Calculated properties

At the DFT (PBEsol) level, a platinum adatom on molybdenum (100) shows a dTS(ad–Mo), shortest, lowest-barrier hop of 2.47 Å, a transition-state height above the clean surface's topmost atom, for the lowest-barrier hop of 1.94 Å, an atoms-in-molecules (AIM) charge at the saddle point of the minimum-barrier hop of -0.75 e and a magnitude of the Hirshfeld atomic spin population N↑ − N↓ of the adatom at the easiest hop's saddle point of 0.00 μ_B.